First-principles data

HSE06 gives rhombohedral Rb$_{5}$CuAs$_{2}$ in R$\bar{3}$m an enthalpy of formation of -0.34 eV/atom.
PET-MAD-S 1.6 (machine-learned potential) gives rhombohedral In$_{2}$CO in R$\bar{3}$m ((0001) in-plane biaxial strain of -0.8%) an atomic volume of 14.6 Å3/atom.
LDA predicts that triclinic C$_{16}$H$_{15}$ in P$\bar{1}$ has a calculated energy band gap of 1.12 eV.
MACE-MPA-0 (machine-learned potential) predicts that monoclinic Sr$_{4}$Ru$_{2}$CoNiSi$_{4}$ in C2 has an atomic volume of 23.8 Å3/atom.
HSE06 gives tetragonal K$_{2}$MgCl$_{2}$I$_{2}$ in I4/mmm (2 GPa) a relative volume change of -8.544 %.
HSE06 gives V2NbCo3 in P4/mmm (remark: doubtful: it relaxed to a cell whose proportions differ from the given one's by over 8%) a total magnetic moment per atom of 1.02 μ_B/atom.
GFN1-xTB (tight binding) predicts that tetragonal Pd$_{7}$Al in I4/mmm ((001) in-plane biaxial strain of +1.6%) has an atomic volume of 15.5 Å3/atom.
PBEsol+D3(BJ) gives CuGaTe2 in Pm (+1.6% biaxial strain in the (001) plane) a density of states within about 0.2 eV of the Fermi energy of 0.042 states/eV per atom.
r²SCAN predicts that monoclinic Y$_{3}$Sc$_{3}$In$_{2}$N$_{8}$ in P2/m has an atomic volume of 13.0 Å3/atom.
SCAN gives tetragonal Sc$_{2}$OS$_{2}$ in P4/nmm ((001) in-plane biaxial strain of +3.6%) a calculated energy band gap of 0.38 eV.
v2-sregTM predicts that orthorhombic MnFe$_{4}$Pt$_{3}$Pd$_{4}$ in Pmmm (sheared by +4.5% between the [100] and [010] axes) (remark: not the ground state) has a total magnetic moment per atom of 1.54 μ_B/atom.
r²SCAN gives cubic TiNb$_{15}$ in Pm$\bar{3}$m (ε$_{biax}$ = +2.4% in the (110) plane, all other strains zero) a density of states within about 0.4 eV of the Fermi energy of 1.470 states/eV per atom, a strain energy per atom of 22.61 meV/atom and an average in-plane normal stress (+ tensile, − compressive) of 7.666 GPa.
PBEsol predicts that PtFe2CoNi in P4mm has a crystallographic density D$_{x}$ of 11.91 g/cm^3, a mean nearest-neighbour distance of 2.464 Å, an a-axis lattice constant of 2.711 Å, a c of 16.10 Å and a ⟨d$_{NN}$⟩ (Pt site, 12-fold coordination) of 2.718 Å.
r²SCAN gives PdAg in P21/m (on the lattice of AuAg) a bulk modulus B of 84 GPa.
optPBE-vdW gives BaCaZn2Sn2 in Imm2 (at 4 GPa) a calculated energy band gap of 0.00 eV.
DD-RSH-CAM gives Cd3Zn2STe4 in Cm (at 3 GPa) a calculated energy band gap of 1.95 eV.
r²SCAN predicts that Ca3WO6 in Fm-3m (at 3 GPa) has an a-axis lattice constant of 8.140 Å, a crystallographic density D$_{x}$ of 4.927 g/cm^3 and a mean nearest-neighbour distance of 2.124 Å.
TPSS predicts that orthorhombic Mg$_{3}$SSe$_{2}$ in Immm has a strong-absorption onset (α = 10 μm⁻¹) of 4.050 eV, an optical reflectivity at a wavelength of 589 nm of 20.74 %, a real part of the complex refractive index at 589 nm of 2.672, an extinction coefficient k at 589 nm of 0.000, a real part of the complex refractive index at 193 nm of 2.063 and an extinction coefficient k at 193 nm of 2.176.
HSE12s predicts that tetragonal MnCoZrSi$_{2}$ in I$\bar{4}$m2 has a calculated energy band gap of 0.00 eV.
PBEsol gives orthorhombic YPS in Pnma an atomic volume of 18.9 Å3/atom.
r²SCAN predicts that eta-AuSn$_{4}$ in Ccce ([010] axis strained by +3%, remaining dimensions unchanged) (remark: doubtful) has a strain energy per atom of 5.813 meV/atom.
mBEEF gives monoclinic LiP$_{3}$O$_{8}$ in C2/m an electron effective mass m* of 0.73 mₑ.
MACE-MPA-0 (machine-learned potential) predicts that CaIr2In2 in P21/m has a Θ$_{D}$ (elastic) of 160.8 K.
rVV10 predicts that Al5P4As in R-3m (remark: doubtful: it includes the strain energy of another functional's geometry) has an enthalpy of formation of -0.26 eV/atom.
PBEsol predicts that orthorhombic HfZrNi$_{8}$As$_{4}$ in Cmmm ((100) in-plane biaxial strain of -2%) has a density of states within about 0.4 eV of the Fermi energy of 0.702 states/eV per atom, a strain energy per atom of 10.67 meV/atom and an average in-plane normal stress (+ tensile, − compressive) of -6.659 GPa.
PET-OMat-S (machine-learned potential) gives rhombohedral CrRuIrGa in R3m a G$_{H}$ of 110.3 GPa, a VRH-averaged elastic modulus E of 286.0 GPa, an elastic constant C$_{11}$ of 397.1 GPa, an elastic constant C$_{12}$ of 161.0 GPa, an elastic constant C$_{13}$ of 141.6 GPa and an elastic constant C$_{33}$ of 418.0 GPa.
MACE-MPA-0 (machine-learned potential) gives monoclinic TiRuNiSi$_{3}$ in Pm a G$_{H}$ of 49.13 GPa, a VRH-averaged elastic modulus E of 134.0 GPa, a polycrystalline Poisson's ratio ν (Hill average) of 0.364, a longitudinal acoustic velocity (polycrystalline average) of 6.114 km s⁻¹, a polycrystalline transverse sound velocity of 2.829 km s⁻¹ and a Θ$_{D}$ (elastic) of 401.9 K.
PET-OMat-S (machine-learned potential) predicts that hexagonal BaNi$_{2}$Ga in P6$_{3}$/mmc has an elastic constant C$_{44}$ of 10.73 GPa, a polycrystalline Poisson's ratio ν (Hill average) of 0.328, a longitudinal acoustic velocity (polycrystalline average) of 3.776 km s⁻¹, a polycrystalline transverse sound velocity of 1.911 km s⁻¹ and a Θ$_{D}$ (elastic) of 230.0 K.
PBEsol predicts that orthorhombic Na$_{2}$Pt$_{3}$O$_{4}$ in Immm has an enthalpy of formation of -0.81 eV/atom.
PBEsol gives Nb4MnRu in Pmma an atomic volume of 15.6 Å3/atom.
DD-RSH-CAM gives orthorhombic PTeF$_{3}$ in Pmn2$_{1}$ (8 GPa) a calculated lowest direct bandgap of 4.147 eV.
PBEsol+D3(BJ) predicts that orthorhombic Li$_{2}$MgCl$_{4}$ in Cmmm (remark: doubtful: it includes the strain energy of another functional's geometry) has an enthalpy of formation of -2.00 eV/atom.